DFT results

Task: estimate the r²SCAN+rVV10 result for 2H-WSeS [P63mc].
Answer: volume 20 Å³/atom